First-principles data

According to r2SCAN and r2SCAN+rVV10, GaAuZn2Te4 (I-42m, no. 121) (remark: signs depend on the cell's orientation) has a r41^el of -5.38 pm/V and a r63^el of -5.23 pm/V.

At the r²SCAN level, PrBS3 (Pna2_1, no. 33) (remark: signs depend on the cell's orientation) shows a r42^el of -2.24 pm/V, a r23^el of -2.21 pm/V, a r33^el of 1.97 pm/V, a r51^el of 0.35 pm/V and a r13^el of 0.38 pm/V.

At the r2SCAN and r2SCAN+rVV10 level, MgAl2Se4 (I-4) (remark: signs depend on the cell's orientation) shows a r41^el of -1.48 pm/V, a r63^el of -1.52 pm/V, a r13^el of 0.35 pm/V and a r51^el of 0.34 pm/V.

According to r2SCAN and r2SCAN+rVV10, KAs (P2_12_12_1, no. 19) (remark: signs depend on the cell's orientation) has a r41^el of 2.03 pm/V, a r52^el of 1.17 pm/V and a r63^el of 1.15 pm/V.